{"compound": "amorphous La53Al29Sr18 oxide", "method": "r2SCAN+rVV10", "remark": "a learned potential made the glass; this method failed its lab check; its conductivities tend to be low", "Allen-Feldman thermal conductivity (100 K) [W/(m K)]": 0.402, "Allen-Feldman thermal conductivity (150 K) [W/(m K)]": 0.530, "Allen-Feldman thermal conductivity (200 K) [W/(m K)]": 0.613, "Allen-Feldman thermal conductivity (250 K) [W/(m K)]": 0.667, "Allen-Feldman thermal conductivity (400 K) [W/(m K)]": 0.747, "Allen-Feldman thermal conductivity (500 K) [W/(m K)]": 0.771}
{"compound": "amorphous Hf-Sc-Si-O-N (cation ratio Hf:Sc:Si = 82:12:6, N/(N+O) = 0.3)", "method": "r2SCAN+rVV10", "remark": "a learned potential made the glass; this method failed its lab check; its conductivities tend to be low", "Allen-Feldman thermal conductivity (100 K) [W/(m K)]": 0.394, "Allen-Feldman thermal conductivity (150 K) [W/(m K)]": 0.539, "Allen-Feldman thermal conductivity (200 K) [W/(m K)]": 0.652, "Allen-Feldman thermal conductivity (250 K) [W/(m K)]": 0.735, "Allen-Feldman thermal conductivity (400 K) [W/(m K)]": 0.872, "Allen-Feldman thermal conductivity (500 K) [W/(m K)]": 0.914}